r²SCAN+rVV10 gives monoclinic Hf0.5Zr0.5O2, space group P21/c (lattice-matched to the polar phase's (111) plane under +1% biaxial strain, own minimum-energy orientation, cation disorder from a single Hf16Zr16O64 SQS) a Hf effective coordination number of 6.7, a mean Hf bond length of 2.122 Å, a Zr effective coordination number of 6.7, a mean Zr bond length of 2.133 Å, an O effective coordination number of 3.4 and a mean O bond length of 2.124 Å.
r²SCAN+rVV10 predicts that HfO2 in the polar orthorhombic Pca2_1 phase (no applied stress or strain) has a Hf effective coordination number of 6.8, a mean Hf bond length of 2.132 Å, an O effective coordination number of 3.4 and a mean O bond length of 2.131 Å.